According to r2SCAN with HSE06 band edges, aluminum at the germanium position in post-titanite CaGe2O5 (site 4e at 0 0 0.25, in the growth that favours it most) (remark: further charges may be stable) has a midgap formation energy of 0.89 eV. According to r2SCAN with HSE06 band edges, cobalt at the zinc position in ZnSiAsP (space group I212121, No. 24) (in the growth that favours it most) (remark: further charges may be stable) has a midgap formation energy of 0.97 eV. According to r2SCAN+rVV10 with HSE06 band edges, Se vacancy in Cd4Se3S (space group Pmn21) (site 2a at 0 0.16 0.62, in the growth that favours it most) (remark: further charges may be stable) has a midgap formation energy of 1.21 eV. At the r2SCAN with HSE06 band edges level, Cl on O's site in La6WO12 (space group R-3) (site 18f at 0.04 0.86 0.89, in the growth that favours it most) shows a midgap formation energy of 0.78 eV. According to r2SCAN with HSE06 band edges, interstitial H in KNbS2 (space group P63/mmc) (in the growth that favours it most) (remark: further charges may be stable) has a midgap formation energy of 1.66 eV. According to r2SCAN with HSE06 band edges, O vacancy in Ba3V2O8 (space group R-3m) (site 6c at 0 0 0.33, in the growth that favours it most) (remark: further charges may be stable) has a midgap formation energy of -0.87 eV. According to r2SCAN+rVV10 with HSE06 band edges, aluminum at the zinc position in MgZnSe2 (space group Pmn21, No. 31) (in the growth that favours it most) has a midgap formation energy of -0.32 eV. According to r2SCAN+rVV10 with HSE06 band edges, a tellurium vacancy defect in Cd4TeSe2S (space group I-42m, No. 121) (in the growth that favours it most) (remark: further charges may be stable) has a midgap formation energy of 1.33 eV. At the r2SCAN+rVV10 with HSE06 band edges level, an interstitial hydrogen atom in Cu2HgSiTe3S (space group Cm, No. 8) (in the growth that favours it most) shows a midgap formation energy of 1.56 eV. At the r2SCAN with HSE06 band edges level, a sodium vacancy defect in KNaLaNbO5 (space group P4/nmm, No. 129) (in the growth that favours it most) shows a midgap formation energy of 0.58 eV. According to r2SCAN with HSE06 band edges, bromine at the sulfur position in shandite Co3InSnS2 (in the growth that favours it most) has a midgap formation energy of 1.60 eV. At the r2SCAN with HSE06 band edges level, Sb on Ge's site in In2Ge2O7 (space group Fd-3m) (in the growth that favours it most) (remark: further charges may be stable) shows a midgap formation energy of -1.06 eV. According to r2SCAN with HSE06 band edges, magnesium at the copper position in La2Cu2O2TeS (space group P4mm, No. 99) (in the growth that favours it most) (remark: further charges may be stable) has a midgap formation energy of 1.99 eV. At the r2SCAN with HSE06 band edges level, Al vacancy in Ca3Al2Si3O12 (space group Ia-3d) (in the growth that favours it most) (remark: further charges may be stable) shows a midgap formation energy of 3.17 eV. According to r2SCAN+rVV10 with HSE06 band edges, sulfur at the selenium position in CsSnSe3 (space group P-1, No. 2) (site 2i at 0.23 0.7 0.21, in the growth that favours it most) has a midgap formation energy of 0.05 eV. At the r2SCAN+rVV10 with HSE06 band edges level, platinum at the tungsten position in 2H-tungsten(IV) selenide (space group P63/mmc, No. 194) (in the growth that favours it most) shows a midgap formation energy of 3.04 eV. At the r2SCAN with HSE06 band edges level, Mg on Ga's site in Cu2GaBS4 (space group I-4) (in the growth that favours it most) shows a midgap formation energy of -0.27 eV. According to r2SCAN with HSE06 band edges, Sb on Bi's site in Ag2BiSbSe4 (space group Imma) (in the growth that favours it most) has a midgap formation energy of 0.10 eV. According to r2SCAN with HSE06 band edges, F vacancy in KY3F10 (space group Fm-3m) (site 48h at 0 0.17 0.17, in the growth that favours it most) (remark: further charges may be stable) has a midgap formation energy of -1.90 eV. According to r2SCAN with HSE06 band edges, a gallium antisite on the yttrium site in Y4Ga2O9 (space group P21/c, No. 14) (site 4e at 0.27 0.1 0.8, in the growth that favours it most) (remark: further charges may be stable) has a midgap formation energy of 1.29 eV. At the r2SCAN with HSE06 band edges level, a lutetium antisite on the strontium site in SrLu2O4 (strontium lutetium oxide) (space group Pnma, No. 62) (in the growth that favours it most) (remark: further charges may be stable) shows a midgap formation energy of -0.41 eV. At the r2SCAN with HSE06 band edges level, fluorine at the sulfur position in Ag2CdZn3Ga2S8 (space group P1, No. 1) (site 1a at 0.85 0.82 0.74, in the growth that favours it most) shows a midgap formation energy of 1.26 eV. According to r2SCAN+rVV10 with HSE06 band edges, a tellurium vacancy defect in Y2Te3 (diyttrium tritelluride) (space group R-3m, No. 166) (site 6c at 0 0 0.22, in the growth that favours it most) (remark: further charges may be stable) has a midgap formation energy of 2.61 eV. At the r2SCAN with HSE06 band edges level, Er on Ga's site in GaAl7N8 (space group Cm) (in the growth that favours it most) shows a midgap formation energy of 2.00 eV.